When tetragonal gallium orthovanadate (I4₁/a, tetragonal) is calculated with HSE06 (remark: doubtful: it relaxed to a cell whose proportions differ from the given one's by over 8%), the average electron effective mass is 1.85 m_0.

We ran rVV10 on rhombohedral thallium tin triiodide (R3̄, rhombohedral) (remark: doubtful) and found that its average electron effective mass is 0.53 m_0.

We ran mTASK on monoclinic ZnSbO₂I (P2₁/m, monoclinic) (remark: doubtful) and found that its average electron effective mass is 1.02 m_0.

We ran GLLB-SC on tetragonal B₅N₄Sb (I4̄, tetragonal) and found that its average electron effective mass is 0.36 m_0.